Task: estimate the TASK result for a C dangling bond (backed by three Si, a C adatom over a second-layer C) near the interface of SiO2 on the polar faces of 4H-SiC (model 2) (0.4 Å into the a-SiO₂ from interface 1, (0001) Si face of 4H-SiC in contact with SiO₂) (remark: one site in one model; shallow levels aren't counted).
Answer: stable charge state in the p-type limit (EF at the top of the 4H-SiC valence band) 1 e and defect charge state with the Fermi level at the conduction band edge of 4H-SiC 0.00 e